rigid-ion Morse (force field) predicts that MnAl2TiO6 in R3 (-1% biaxial strain in the (0001) plane) (remark: not the ground state) has a volume per atom of 10 Å³/atom.
PBEsol gives Yb2FeH6 in Fm-3m, no. 225 (remark: 4f levels left out) an arithmetic mean of the Voigt and Reuss shear moduli of 52.96 GPa, a Hill-averaged Young's modulus of 127.7 GPa, an elastic stiffness constant C11 of 151.2 GPa, an elastic stiffness constant C12 of 32.93 GPa and an elastic stiffness constant C44 of 49.19 GPa.
r2SCAN predicts that Li2CaAg2As2 in R-3m, no. 166 (+1.5% uniaxial strain parallel to [0001]) has a volume per atom of 19 Å³/atom.
rev-vdW-DF2 predicts that SnC2N2Se2 in P-1, no. 2 has an enthalpy of formation of 0.2 eV/atom.
PBEsol predicts that CoCu5 in P4/mmm, no. 123 has an enthalpy of formation of 0.1 eV/atom.
SevenNet-0 (machine-learned potential) gives Ga2CrTeO8 in Cmmm, no. 65 ((001) in-plane biaxial strain of +1.2%) a strain energy E_s of 2.322 meV per atom and an average in-plane stress (tensile positive) of 2.808 GPa.
HSE06 predicts that Ca2Ru2Zn in Immm, no. 71 has a DOS within ~0.2 eV of E_F of 0.268 states/eV per atom.
PBEsol predicts that cubic PbTiO3 in Pm-3m has a calculated E_gap of 1.6 eV.
PBEsol predicts that Hf2FeIn in P4/mmm, no. 123 (remark: without LO-TO splitting) has an ω_max(Γ) of 199 cm-1.
r2SCAN gives Y2RuZnC in P4/mmm (-1% biaxial strain in the (100) plane) a DOS within ~0.2 eV of E_F of 0.269 states/eV per atom, a strain energy E_s of 4.206 meV per atom and an average in-plane stress (tensile positive) of -3.638 GPa.
HSE06 gives IrSbTe in P213, no. 198 ((111) in-plane biaxial strain of +1%) a calculated minimum direct band gap of 1.674 eV, a harmonic average of the effective mass of holes over crystal directions of 0.257 m₀, a strain energy E_s of 3.633 meV per atom and an average in-plane stress (tensile positive) of 2.643 GPa.
OFR2 predicts that TiHfCr in Imma, no. 74 (remark: doubtful: it includes the strain energy of another functional's geometry) has an enthalpy of formation of 0.1 eV/atom.